a free-standing (101) film of 8 cation layers cut from tetragonal (P42/nmc) HfO2, indexed on a 3.6 × 3.6 × 5.2 Å cell, with 4 × (O replaced by 2 F) on each face per 45 Å² cell by r²SCAN on r²SCAN+rVV10 geometries (remark: not checked against measurements; it may have no barrier to the lower form; only metastable) => surface formation energy (mean of both faces, relative to the crystal and free HF and H2O at 0 K) -1.09 J m⁻², energy with respect to the bulk monoclinic (P21/c) phase and isolated HF and H₂O molecules at 0 K -42.3 meV per cation, ΔE per O → 2 F exchange vs. the bare slab (HF in, H₂O out, negative if favorable) -1.678 eV, absolute vacuum-level difference between the two surfaces 0.16 eV
Ti₅Si₃ (0001) surface (P6₃/mcm, #193), outer planes as cut: Ti2/Ti3Si3/Ti2/Ti3Si3 at depths of 0.0/1.3/2.6/3.8 Å by RPBE//rev-vdW-DF2 (remark: not checked against measurements) => surface formation energy (at mid-range chemical potentials) 1.93 J m⁻²
isolated slab with 3 metal-atom layers built from bulk P21/c Hf₀.₅Zr₀.₅O₂ in the (100) orientation, Hf and Zr in alternate planes, bare by LDA on r²SCAN+rVV10 geometries (remark: not checked against measurements; it may have no barrier to the lower form; only metastable) => surface formation energy (mean of both faces) 2.31 J m⁻², E − E(bulk monoclinic P21/c) 1319.7 meV per cation, absolute vacuum-level difference between the two surfaces 1.06 eV
vacuum-separated ZrO₂ (010) slab containing 6 cation planes and constructed from the non-centrosymmetric orthorhombic structure (space group Pca2_1), polar axis c, 1×2 cell, bare by r²SCAN+rVV10 (remark: not checked against measurements) => surface formation energy (mean of both faces) 2.08 J m⁻², E − E(bulk monoclinic P21/c) 613.6 meV per cation, bulk energy of the parent phase with respect to monoclinic P21/c bulk 34.8 meV per cation, absolute vacuum-level difference between the two surfaces 0.71 eV
HfSi (110) surface (Pnma, #62), outer planes as cut: Hf/Hf/Si/Si at depths of 0.0/0.5/0.9/1.2 Å, axes: 6.9 × 3.8 × 5.2 Å by optB88-vdW//rev-vdW-DF2 (remark: not checked against measurements) => surface formation energy (at mid-range chemical potentials) 2.39 J m⁻²
a free-standing (0001) film of 5 cation layers cut from α (corundum, R-3c) Al2O3, indexed on a 4.8 × 4.8 × 13.0 Å cell, bare by PBEsol on r²SCAN+rVV10 geometries (remark: not checked against measurements) => surface formation energy (mean of both faces) 1.86 J m⁻², energy relative to the bulk α (corundum, R-3c) phase 453.1 meV per cation, absolute vacuum-level difference between the two surfaces 0.01 eV
RuAl (210) surface (Pm-3m, #221), unreconstructed, vicinal to (110), lowest-energy edge termination in PBEsol at midway chemical potentials, whose least coordinated atom is Al with 8 neighbours, with 0.5 more Al atoms per period than the crystal and its terraces would have by LDA on rescaled PBEsol geometries (remark: not checked against measurements) => surface formation energy (chemical potentials midway between the pure elements' limits) 2.24 J m⁻²
Rh (401) surface (Fm-3m, #225), unreconstructed, vicinal to (100) by LDA on rescaled PBEsol geometries (remark: not checked against measurements) => surface formation energy 3.23 J m⁻²
isolated TiO₂(112) slab of 4 cation layers cleaved from bulk anatase (I41/amd), bare by HSE06 on r²SCAN+rVV10 geometries (remark: not checked against measurements) => surface formation energy (mean of both faces) 0.86 J m⁻², absolute vacuum-level difference between the two surfaces 0.00 eV
Ir (Fm-3m), (100) surface, unreconstructed by DFT (PBEsol) (remark: not checked against measurements) => surface formation energy 3.31 J m⁻²